When Sr3Sn5 (space group Cmcm) is calculated with LDA, the mean density of states in a window of roughly ±0.4 eV centred on E_F is 0.414 states/eV per atom.

We ran HSE06 on a (100) slab of CaCu2GeS4 (space group I-42m) (11.6 Å film) and found that its mean nearest-neighbour distance is 2.299 Å, its film thickness measured between the outermost atomic centers is 11.33 Å and its smallest interatomic separation is 2.211 Å.

We ran GGA-PBEsol on the (11-20) surface of Y5P4Sb (space group R-3m) (8.0 Å film) and found that its work function is 3.79 eV.

When a (110) slab of Ag4CuIn (space group P4/mmm) (4.2 Å film) is calculated with LDA, the calculated electronic band gap is 0.00 eV.

When a (11-20) slab of CrV2MoN4 (space group P3m1) (6.8 Å film) is calculated with HSE06, the mean density of states in a window of roughly ±0.2 eV centred on E_F is 0.400 states/eV per atom.

We ran PET-OMAD-S+D3(BJ) (machine-learned potential) on the point defect Bi_Se (site 3 of 3) in Hf2SnSSe5 (space group Cm) (1 in 30) and found that its energy of substitution is 1.35 eV.

When the point defect Mo_Ta in Bi3TaO7 (space group C2221) (1 in 4) is calculated with RS-DDH (remark: doubtful: differences from other cells or methods may come from unequal k-meshes, smearings or other settings), the maximum local spin moment is 0.538 Bohr magnetons.

When a (001) slab of RbAuBr4 (space group P21/c) (17.5 Å film) is calculated with HSE06, the calculated E_g^dir is 2.463 eV.

We ran HSE06 on a (100) slab of Pd7SnGe2 (space group I4/mmm) (4.0 Å film) (remark: doubtful) and found that its mean density of states in a window of roughly ±0.2 eV centred on E_F is 0.286 states/eV per atom.

We ran HSE06 on the neutral point defect Y_Ca in CaYNi2As2 (space group P63/mmc) (36-atom cell) and found that its mean density of states in a window of roughly ±0.4 eV centred on E_F is 0.254 states/eV per atom.

We ran HSE12 on the point defect Cs_Ba in BaSi2 (space group P6/mmm) (12.5% Cs) and found that its mean density of states in a window of roughly ±0.4 eV centred on E_F is 0.385 states/eV per atom.

We ran GGA-PBEsol on a (111) slab of Ti6CSb2 (space group Fm-3m) (9.6 Å film) and found that its surface energy γ is 1.53 J/m².

We ran r²SCAN on the neutral point defect Cu_Te in Cu3ZnTe4 (space group P-43m) (32-atom cell) and found that its mean density of states in a window of roughly ±0.4 eV centred on E_F is 0.617 states/eV per atom.

We ran GGA-PBEsol on a (100) slab of V10Mo (space group C2/m) (10.6 Å film) and found that its surface energy γ is 3.00 J/m².

When the neutral point defect V_Sn (next to 2 C) in Sn2Ge5C (space group Pm) (32-atom cell) is calculated with r²SCAN, the maximum displacement of a host atom from its unrelaxed position is 0.546 Å.

When a (11-20) slab of Ni2CuAl2 (space group P3m1) (7.9 Å film) is calculated with GGA-PBEsol, the surface energy γ is 1.77 J/m².

We ran AM05 on Cs3MnI5 (space group I4/mcm) and found that its maximum local spin moment is 4.255 Bohr magnetons.

When a neutral O interstitial in Hf2CrSi2 (space group P4/mbm) (30-atom cell) is calculated with GGA-PBEsol, the mean density of states in a window of roughly ±0.4 eV centred on E_F is 0.562 states/eV per atom, the DOS spin polarization near E_F is -0.09 %, the M_tot per cell is 3.163 Bohr magnetons and the maximum local spin moment is 1.141 Bohr magnetons.

We ran GGA-PBEsol on a (010) slab of MgAg2SiSSe3 (space group Cm) (16.2 Å film) and found that its electron affinity is 4.43 eV.

When Ta4W4Mo3 (space group C2/m) is calculated with HISS, the mean density of states in a window of roughly ±0.4 eV centred on E_F is 0.461 states/eV per atom.

We ran HSE06 on ordered NiGe0.25Si0.75 (space group Pmn21) and found that its calculated electronic band gap is 0.00 eV.

When the point defect S_Br (site 1 of 2) in ordered AgSn0.5Ge0.5Br3 (space group R3) (1 in 18) is calculated with PET-OMAD-S (machine-learned potential), the energy of substitution is 0.80 eV.

When Cl substituting for O (next to 3 Ir) in MoIr3O8 (space group R-3) (1 in 16) is calculated with v2-sregTM, the mean density of states in a window of roughly ±0.4 eV centred on E_F is 0.357 states/eV per atom.

When Ti4RuAg (space group P4/mmm) is calculated with GGA-PBEsol (remark: without LO-TO splitting), the top zone-centre optical mode is 333 cm-1.